Simulation summary

reconstructed variant of F-bearing amorphous HfO2, recoil ejection of O from the surface, T = 0 K, cell area A = 1.19 nm², outward recoil ⊥ surface, O bound to 3 substrate Hf atoms, height −3.15 Å relative to the topmost atom by r2SCAN molecular dynamics (remark: not checked against measurements; a learned potential made the glass) → estimated outward kinetic energy of the ejected O atom after a recoil of 10.84 eV 0.38 eV, estimated outward kinetic energy of the ejected O atom after a recoil of 13.77 eV 3.54 eV
clean wurtzite ZnO(10-10) surface, recoil ejection of O from the surface, kick 50° from the outward normal at a random open azimuth to the outermost O, which has 3 O-Zn bonds to the surface, 1.34 nm² cell at 0 K by r2SCAN molecular dynamics (remark: not checked against measurements) → estimated outward kinetic energy of the ejected O atom after a recoil of 10.76 eV 0.62 eV, estimated outward kinetic energy of the ejected O atom after a recoil of 14.08 eV 2.16 eV
initially bare cubic TaN(100), then modified (added O: 7.8 per nm²), recoil ejection of O from the surface, topmost O, bonded to 2 Ta atoms of the slab, initial velocity along the outward normal, 0.77 nm² supercell, T = 0 K by r2SCAN molecular dynamics (remark: not checked against measurements; r2SCAN probably overstates the slab's magnetism) → estimated outward kinetic energy of the ejected O atom after a recoil of 11.1 eV 0.69 eV, estimated outward kinetic energy of the ejected O atom after a recoil of 13.55 eV 3.60 eV